First-principles data

With rev-vdW-DF2//r2SCAN+rVV10, we obtain for the reaction GeH3SiH3(g) → GeH2SiH3* + H* (dissociative adsorption) at the two atoms of one dimer (bare Si and bare Si) on clean Si(001)-(2×1) surface (2.36 nm² cell) (remark: not checked against measurements) an adsorption energy before reaction (negative if bound) of -0.71 eV and a reaction energy (from the separated reactants to the product) of -2.48 eV.
With rev-vdW-DF2//r2SCAN+rVV10, we obtain for the reaction O-MoCl2(OH)2* + H2O → O-MoCl(OH)3* + HCl (co-reactant's ligand exchange; following O-H* + MoCl5 → O-MoCl4* + HCl and then O-MoCl4* + H2O → O-MoCl3(OH)* + HCl and then O-MoCl3(OH)* + H2O → O-MoCl2(OH)2* + HCl; the grafted Mo is bonded to one O of the surface) on α-cristobalite SiO2(101) with 4.9 single silanols per nm² (1.63 nm² cell) (remark: not checked against measurements) an adsorption energy before reaction (negative if bound) of -0.73 eV and a reaction energy (from the separated reactants to the separated products, at the best site found) of 0.07 eV.
With rev-vdW-DF2//r2SCAN+rVV10, we obtain for the reaction Si3H8(g) → SiH(SiH3)2* + H* (dissociative adsorption) at two bonded surface atoms (bare Ge and bare Ge) on hydrogen-passivated germanium (110) surface outside the reaction site (1.36 nm² cell) (remark: not checked against measurements) an adsorption energy before reaction (negative if bound) of -0.48 eV and a reaction energy (from the separated reactants to the product) of -1.42 eV.
With r2SCAN+rVV10, we obtain for the etch step (*Ge)(*GeH)(*Si)Si(OH) + HCl(g) → (*Ge)(*GeH)(*Si)SiCl + H2O(g) (HCl replacing OH) on Si0.5Ge0.5(100) with each Si–Ge dimer capped by OH at Si and H at Ge, alternating sides along the row (at the Si that starts bonded to O at 1.66, Si at 2.36, Ge at 2.40 and Ge at 2.47 Å, whose 1.66 Å bond breaks, 1.22 nm² cell) (remark: not checked against measurements; one random arrangement of the alloy) an adsorption energy before reaction (negative if bound) of -0.48 eV, a reaction energy (from the separated reactants to the separated products) of -0.22 eV, a reaction energy (from the separated reactants to the adsorbed products, before desorption) of -0.64 eV and a desorption energy of the gaseous product of 0.42 eV.
Calculations on the reaction N-H* + CoCp2 → N-Co(C5H5)* + CpH (first ligand exchange) on beta-Si3N4 (0001) surface, 6.0 NH2/nm² + 6.0 NH/nm² (1.50 nm² cell) with HSE06-D3(BJ)//r2SCAN+rVV10 (remark: not checked against measurements) yield an adsorption energy before reaction (negative if bound) of -0.57 eV and a reaction energy (from the separated reactants to the adsorbed products, before desorption) of 1.19 eV.
With HSE06-D3(BJ)//r2SCAN+rVV10, we obtain for the ligand transfer F* + AlCl(CH3)2 → CH3* + AlFCl(CH3), which hands CH3 to a top Hf atom (originally bonded to 5 F and 3 O) on fluorinated (-111) facet of m-HfO2 carrying 18.3 F per square nanometre (1.31 nm² cell) (remark: not checked against measurements; the starting site has a lower form; the surface is metastable, as it has a lower form) an adsorption energy before reaction (negative if bound) of -1.58 eV.
Calculations on the ligand transfer F* + SiHCl(CH3)2 → H* + SiFCl(CH3)2, which hands H to a top Al atom (originally bonded to 3 O and 3 F) on fluorinated alpha-Al2O3(0001), 15.3 F/nm² (1.37 nm² cell) with rev-vdW-DF2//r2SCAN+rVV10 (remark: not checked against measurements) yield an adsorption energy before reaction (negative if bound) of -0.25 eV, a reaction energy (from the separated reactants to the separated products) of 0.62 eV, a reaction energy (from the separated reactants to the adsorbed products, before desorption) of 0.32 eV and a desorption energy of the gaseous product of 0.30 eV.
Calculations on the reaction Ga(CH3)3(g) → Ga(CH3)2* + CH3* (dissociative adsorption; Ga(CH3)2 goes to the As atom and CH3 to the Ga atom) at the two atoms of one dimer (bare Ga and bare As) on clean GaAs(001)-c(4×4)α (the dimer is the middle one of its block, 1.28 nm² cell) with RPBE//r2SCAN+rVV10 (remark: not checked against measurements) yield an adsorption energy before reaction (negative if bound) of 0.16 eV and a reaction energy (from the separated reactants to the product) of -0.35 eV.